DFT results

According to ωB97X-D3(BJ), the gas-phase reaction MoH2Cp2 + cyclo[OSiH2OSiH2] → MoH(OSiH2OSiH3)Cp2 (second reactant: a molecular model of a siloxane ring of two Si; surface modeled: silica) has a reaction entropy change ΔS at 298 K and a pressure of 1 bar of -140.4 J/(mol K) and a zero-point energy correction to the reaction enthalpy of 4.5 kJ/mol.
At the HSE06 level, a sulfur divacancy in zinc-blende ZnS (F-43m) (most stable configuration of each charge state) (remark: not checked against measurements) shows a lowest principal elastic dipole moment at charge 0 (positive sign: defect expands the lattice) of -17.0 eV, a P_2 (q = 0), elastic dipole tensor eigenvalue with P_1 ≤ P_2 ≤ P_3 (positive for expansion) of -15.3 eV and a highest principal component of the elastic dipole tensor, P_max (charge state 0, positive for expansion of the host) of -8.1 eV.
According to ωB97M-V//ωB97X-D3(BJ), gaseous AlHEt (name: ethylhydridoaluminium) has an Al 3p component of the MO emptied upon vertical ionization of 46 %, an Al 3s component of the MO emptied upon vertical ionization of 25 %, a H 1s component of the MO emptied upon vertical ionization of 10 %, a C 2p component of the MO emptied upon vertical ionization of 10 %, an ionized-orbital character not attributable to occupied free-atom shells (vertical ionization) of 7 % and a root-mean-square radius of the orbital emptied on vertical ionisation of 1.8 Å.
At the unimolecular rate theory on r²SCAN-D4//PBE0-D3(BJ) level, gaseous Al(CH3CH(CH2)CH3)F2 (partial pressure 10 Pa in 100 Pa of N2) (remark: the same calculation in ωB97M-V missed its lab check on main-group rates; faster routes may be missing) shows a log10 of the total rate of unimolecular breakdown in one step, in s⁻¹, at 100 °C of -5.4, a log10 of the total rate of unimolecular breakdown in one step, in s⁻¹, at 200 °C of -1.4, a log10 of the total rate of unimolecular breakdown in one step, in s⁻¹, at 300 °C of 1.2, a log10 of the total rate of unimolecular breakdown in one step, in s⁻¹, at 400 °C of 3.1 and a T_dec (total one-step unimolecular decomposition rate = 0.01 s⁻¹) of 180 °C.